formula & system & functional & remark & result \\
\hline
methylated a-SiO₂ representing SiOCH, with surface densities of 2.8 nm⁻² for Si-CH₃ and 1.4 nm⁻² for OH & reaction APTES → C9H22NO3Si* + H* (by N-H scission, opening one of the surface's Si-O bonds; APTES = (3-aminopropyl)triethoxysilane), 1.45 nm² periodic slab model & r2SCAN+rVV10 & one patch of a glass that a learned potential made; the slab may have a lower form & bond distance of the new H-O bond in the final state 0.98 Å; bond distance of the new N-Si bond in the final state 1.69 Å \\
hydroxylated m-ZrO₂(1̄11) with 4.5 bridging OH/nm² & reaction C2H5O* → C2H4 + O* + H* at a full inhibitor layer of ethanol (bound by EtOH + OH* → C2H5O* + H2O; 4.5 per nm²), 1.33 nm² periodic slab model & r2SCAN+rVV10 & - & bond distance of the new H-O bond in the final state 0.97 Å \\
a-Al₂O₃ with a surface OH coverage of 7.2 per nm² & reaction PH3 → PH2* + H* (with the H going to the surface's O), 1.11 nm² periodic slab model & r2SCAN+rVV10 & one patch of a glass that a learned potential made; other bonds change too; the slab has a lower form & bond distance of the new H-O bond in the final state 0.98 Å; bond distance of the new P-Al bond in the final state 2.38 Å \\